Simulation summary

Compound  Space group  Method  Average spin moment per Mn atom including induced moments [μ_B]  Average spin moment per V atom including induced moments [μ_B]
K2MnVBr6  P21/c  r2SCAN+U+rVV10  5  3